DFT results

BaMgSi2SrZn [#25], superlattice with a 1 + 1 repeat by DFT-r2SCAN (remark: doubtful) → refractive index at 589 nm 4.656
HfNi4Pt [#216] by SevenNet-0 (machine-learned potential) → longitudinal speed of sound in a polycrystal 4.771 km/s, transverse speed of sound in a polycrystal 2.253 km/s, elastic Debye temperature 322.4 K
Cu3FeS2Se2 [#111], superlattice with a 2 + 2 repeat by DFT-HSE06 → energy of formation -0.29 eV/atom
As2Au2BaSr [#164], superlattice with a 1 + 1 repeat by optPBE-vdW → energy of formation -0.98 eV/atom
Co3Fe3MnPt [#25], superlattice with a 1 + 1 repeat by DFT-PBEsol → volume 11.6 Å³/atom
IrO3Sr [#63] by vdW-DF-cx (remark: doubtful: it includes the strain energy of another functional's geometry) → energy of formation -1.94 eV/atom
Ir2LuTi2 [#139] by DFT-PBEsol → energy of formation -0.75 eV/atom
PbPt6Sn [#225], superlattice with a 1 + 1 repeat by rVV10 → density of states within about 0.4 eV of the Fermi level 0.348 states/eV per atom
GeS2 [#122] by optB88-vdW (remark: doubtful: it relaxed to a cell whose proportions differ from the given one's by over 8%) → shear modulus (Hill average) 16.84 GPa, Young's modulus (Hill average) 41.11 GPa, elastic constant C11 42.07 GPa, elastic constant C12 2.94 GPa, elastic constant C13 26.93 GPa, elastic constant C33 50.12 GPa; vs measured: GeS2 (amorphous): shear modulus = 8.9 GPa, Young's modulus = 20 GPa
Al4PdRh [#129], superlattice with a 2 + 2 repeat by TASK → density of states within about 0.4 eV of the Fermi level 0.370 states/eV per atom
C2CsN2Rb [#6], superlattice with a 1 + 1 repeat by DFT-r2SCAN → volume 23.7 Å³/atom
3R-CuInO2 by DFT-PBEsol → mean electron mass 0.49 m_e
Ru3Ti4W [#123] by DFT-HSE06 → elastic constant C33 400.0 GPa, elastic constant C44 97.18 GPa, Poisson's ratio (Hill average) 0.295, longitudinal speed of sound in a polycrystal 6.282 km/s, transverse speed of sound in a polycrystal 3.385 km/s, elastic Debye temperature 459.7 K
Co3GaZr4 [#123] by SOGGA11 → density of states within about 0.4 eV of the Fermi level 1.008 states/eV per atom, spin polarisation near the Fermi level -2.35 %, largest spin moment on one atom 0.691 μB
Am2BrClO2 [#11], superlattice with a 2 + 2 repeat by DFT-PBEsol → mean distance from Cl to its 13 nearest neighbours 3.214 Å, mean distance from Br to its 13 nearest neighbours 3.258 Å
AlGaN2 [#156], superlattice with a 3 + 3 repeat by DFT-r2SCAN → elastic Debye temperature 752.6 K